First-principles data

According to r2SCAN+rVV10, rock salt-type AlN:Ca,V (25% Ca, 12.5% V, relative to all cations) (fully relaxed Al30Ca12V6N48 supercell, one special quasi-random structure) (remark: not checked against measurements) has an a of 4.353 Å. At the PBEsol level, sudburyite (PdSb) (space group P63/mmc, No. 194) shows a lattice constant a of 4.088 Å and a lattice parameter c of 5.575 Å. Experimentally, it has a = 4.078, c = 5.593 Å (NiAs type, 298 K). At the r2SCAN+rVV10 level, rock salt-type AlN:Mg,Ta (16.7% Mg, 8.33% Ta, relative to all cations) (fully relaxed Al36Mg8Ta4N48 supercell, one special quasi-random structure) (remark: not checked against measurements) shows an a of 4.127 Å. According to r2SCAN, rock salt-type GaN:Zn,Si (8.33% Zn, 8.33% Si, relative to all cations) (fully relaxed Ga40Zn4Si4N48 supercell, one special quasi-random structure) (remark: not checked against measurements) has an a of 4.204 Å.